Calculated properties

r2SCAN predicts that hafnium zirconium nitride (HfZrN2) (#59) has a volume of 11.8 Å³ per atom.